We ran PET-OMAD-S (machine-learned potential) on trigonal TaSiC$_{2}$ in #156 (ordered, space group P3m1, 38% unlike pairs) and found that its ΔE$_{f}$ is 0.04 eV/atom.